1. TiRuO3 [R3c]: DFT (r2SCAN) hole mass (harmonic mean over directions) 1.104 m_e
2. Mg2SiGeO6 [R3]: DFT (PBE) (remark: doubtful) hole mass (harmonic mean over directions) 2.316 m_e